{"compound": "HgGaAlSe4", "space_group": "I-4", "method": "r2SCAN+rVV10", "ab-plane hole mass [mₑ]": 0.74, "c-axis hole mass m_h,c [mₑ]": 0.79}
{"compound": "Sc2MgAu4Sn", "space_group": "R-3m", "method": "r2SCAN", "absorption cross section per unit volume of a small sphere in water from 400 to 700 nm [μm²/μm³]": 19, "absorption cross section per unit volume of a small sphere in water from 700 to 1350 nm [μm²/μm³]": 4.5}
{"compound": "NdSmGeBr2", "space_group": "P3m1", "method": "r2SCAN+rVV10 shifted to the HSE06 gap", "refractive index in the long-wavelength limit": 3.60, "electronic dielectric constant": 12.9, "refractive index n (λ = 589 nm)": 2.21, "optical birefringence (λ → ∞)": 1.191, "birefringence Δn at 589 nm": 1.497, "direct optical absorption onset E_onset at 1 μm⁻¹ [eV]": 0.75}
{"compound": "LaMg2GeSi", "space_group": "I4mm", "method": "r2SCAN", "average interband ε₂ between 800 and 2500 nm": 18}
{"compound": "Ag3RuF8", "space_group": "C222", "method": "r2SCAN", "maximum sphere-projected spin moment [μB]": 1.37}
{"compound": "Fe2NiAuN", "space_group": "P4/mmm", "method": "r2SCAN", "total magnetic moment per atom [μ_B/atom]": 0.0}
{"compound": "Gd6CoTe2", "space_group": "P-62m", "method": "r2SCAN+rVV10", "total magnetic moment per atom [μ_B/atom]": 5.2}
{"compound": "TiRhAu", "space_group": "Imm2", "method": "r2SCAN", "mean Ti Bader volume [Å³]": 9.3, "mean Rh Bader volume [Å³]": 17.6, "mean Au Bader volume [Å³]": 20.1}
{"compound": "Ag2PbGeS4", "space_group": "Ama2", "experiment": "band gap 1.68 eV (orthorhombic)", "method": "HSE06", "calculated minimum direct band gap [eV]": 2.33, "calculated E_g^SOC [eV]": 1.85, "calculated smallest direct gap including spin–orbit coupling (SOC) [eV]": 1.92}
{"compound": "Ca2MgIn", "space_group": "Fm-3m", "method": "r2SCAN", "DOS at E_F [per eV per atom]": 0.46}
{"compound": "CoPdAs4", "space_group": "P2/m", "method": "r2SCAN", "ρλ along the worst axis [×10⁻¹⁶ Ω m²]": 50.9}
{"compound": "RbVBP2O8(OH)", "space_group": "P21/c", "method": "r2SCAN+U", "opposite-spin valence band edge below the VBM [eV]": 1.90, "width of the fully spin-polarized energy window above the CBM [eV]": 1.29}
{"compound": "Fe3Ga", "space_group": "Pm-3n", "method": "r2SCAN", "bare Drude plasma energy [eV]": 6.19, "ħω of the lowest plasmon [eV]": 19.04, "−Re(ε)/Im(ε) at a wavelength of 633 nm": 0.37, "solar absorptance α_s (opaque) [%]": 35, "T_lum (film thickness 10 nm) [%]": 23, "average interband ε₂ between 800 and 2500 nm": 26}
{"compound": "CuCoBr4", "space_group": "I-4", "method": "r2SCAN+U+rVV10", "Curie temperature T_C [K]": 21, "mean-field critical temperature [K]": 29, "Weiss constant θ [K]": -21, "bandwidth of the spin-wave dispersion [meV]": 29, "D_sw [meV Å²]": 40, "exchange stiffness [pJ/m]": 0.19}
{"compound": "Ti4C2AsS", "space_group": "P-6m2", "method": "r2SCAN", "DOS at E_F [per eV per atom]": 0.41}
{"compound": "ordered Ba0.5Sr0.5SbAs", "space_group": "Pm", "method": "r2SCAN+rVV10", "NN As–As separation [angstrom]": 2.53, "NN Sb–Sb separation [angstrom]": 2.89, "first-neighbor distance r(Sr–As) [angstrom]": 3.30, "first-neighbor distance r(Ba–As) [angstrom]": 3.38}